Simulation summary

r²SCAN+rVV10 gives monoclinic TlGeAsO4 (P21/m) a formation energy of -1.39 eV/atom. r²SCAN+rVV10 gives Ba4Se3Br (I4/mmm) a formation energy of -2.29 eV/atom. r2SCAN gives tetragonal Ti2Ni2CuAl5 (P4/mbm) a formation energy of -0.45 eV/atom. r2SCAN gives tetragonal Mn3Pd4Al (I4/mmm) a formation energy of -0.61 eV/atom.